First-principles data

According to DFT-r2SCAN, a pair made of fluorine on the carbon site and gallium on the silicon site (F_{C}–Ga_{Si}) in 4H-silicon carbide (4H polytype, charge 0, on the Si site with 4 C at 1.89 to 1.90 Å and the C site with 4 Si at 1.89 Å) (remark: such values missed their lab check) has a mean initial-state C 1s binding energy shift of 2 atoms at 3.2 Å from the defect centre, relative to the pristine crystal of 0.35 eV, a mean initial-state Si 2p binding energy shift of 2 atoms at 3.6 Å from the defect centre, relative to the pristine crystal of -0.10 eV, a mean initial-state Si 2p binding energy shift of 2 atoms at 3.8 Å from the defect centre, relative to the pristine crystal of -0.07 eV, an initial-state ΔBE(C 1s) vs. defect-free crystal (single atom at r = 3.9 Å from defect center) of 0.33 eV, an initial-state ΔBE(C 1s) vs. defect-free crystal (single atom at r = 5.2 Å from defect center) of 0.20 eV and an initial-state ΔBE(Si 2p) vs. defect-free crystal (single atom at r = 5.4 Å from defect center) of 0.20 eV.